Simulation summary

Compound	Space group	System	Functional	Remark	Result	experiment
HfZrV2Si2Ge2	Pmm2	1 + 1 superlattice	LDA	-	calculated bandgap 0.00 eV	-
GaSe	-	sheet, two layers, parallel, Se over Ga	LDA	-	ionization potential 5.64 eV	-
BiSbSe2Te	-	sheet	rVV10	-	electron affinity (EA) 5.02 eV	-
tetragonal Sr2TiSnO6	P4/mmm	-	PBEsol	doubtful	average electron effective mass 0.64 m₀	-
PbCl2	-	ultrathin sheet	rev-vdW-DF2	-	ionization potential 7.53 eV	-
ZrSSe	-	ultrathin sheet, parallel-stacked bilayer, Se on top of Zr	LDA	doubtful	electron affinity (EA) 5.47 eV	-
CoNiCu2	P2/c	2 + 2 superlattice	MACE-MPA-0 (machine-learned potential)	-	Hill shear modulus 63.46 GPa; VRH-averaged elastic modulus E 168.3 GPa	-
trigonal Al3AsSb2	P3m1	-	PET-OMat-S (machine-learned potential)	-	enthalpy of formation -0.23 eV atom⁻¹	-
BiSbTe3	-	ultrathin sheet	HSE06	doubtful	ionization potential 5.36 eV	-
MoTe2	-	ultrathin sheet, two monolayers stacked with a 180° twist, tellurium above tellurium	r²SCAN+rVV10	-	electron affinity (EA) 3.91 eV	-
orthorhombic CsAuO	Cmcm	-	r2SCAN	-	lattice parameter along the a axis 5.834 Å; b lattice parameter 10.68 Å; unit-cell edge length c 5.931 Å; calculated density 6.214 g cm⁻³; mean nearest-neighbor separation 2.346 Å; mean bond length at the Au site for 2-fold coordination 2.024 Å	CsAuO (tetragonal, KAgO type, I-4): density 7.21 g/cm³ (X-ray)
monoclinic SiGeN2O	Cm	1:1 superlattice	PBE+D3(BJ)	doubtful	harmonic average of the effective mass of holes over crystal directions 3.106 m₀	-
InGaSSe	-	ultrathin sheet, bilayer, parallel stacking, S above a hollow site	PBE+D3(BJ)	-	lattice parameter along the a axis 3.820 Å; mean nearest-neighbor separation 2.508 Å; thickness t measured between outermost atomic centres 13.04 Å; distance between the centres of the two layers 8.023 Å	-
WSe2	-	ultrathin sheet, bilayer, parallel stacking, Se above a hollow site	rev-vdW-DF2	-	lattice parameter along the a axis 3.301 Å; mean nearest-neighbor separation 2.543 Å; thickness t measured between outermost atomic centres 9.957 Å; distance between the centres of the two layers 6.590 Å	-
orthorhombic BaSrCl4	Pmmn	2:2 superlattice	PBE	-	enthalpy of formation -2.58 eV atom⁻¹	-
cubic Sn	Fm-3m	-	PBEsol	-	Drude plasma energy ħω_p averaged over directions 11.20 eV; direction-averaged resistivity scaling figure of merit (ρ0λ) 6.295 10⁻¹⁶ Ω m²	-
rhombohedral Mg2SnSiO6	R3	-	PBEsol	doubtful	harmonic average of the effective mass of holes over crystal directions 2.277 m₀	-
monoclinic WMoP2As2	Cm	-	MACE-MPA-0 (machine-learned potential)	-	volume per atom 15.9 A^3/atom	-
hexagonal NiMn	P-6m2	-	PBEsol	doubtful	enthalpy of formation 0.04 eV atom⁻¹	-
tetragonal Mn2Cu2Cd2AlIn	P4mm	1:1 superlattice	SevenNet-l3i5 (machine-learned potential)	-	B0 81 GPa	-
SnSSe	-	sheet, two layers, parallel, Se over Sn	r²SCAN+D3(BJ)	doubtful	electron affinity (EA) 5.70 eV	-
monoclinic SnPtSe2S2	Cm	3:3 superlattice	rev-vdW-DF2	-	enthalpy of formation -0.42 eV atom⁻¹	-
tetragonal Sr2MgZnF8	P4/mmm	1:1 superlattice	PBEsol+D3(BJ)	doubtful: it includes the strain energy of another functional's geometry	enthalpy of formation -3.44 eV atom⁻¹	-
orthorhombic HfZr3N4	Cmmm	-	PBEsol	-	volume per atom 11.7 A^3/atom	-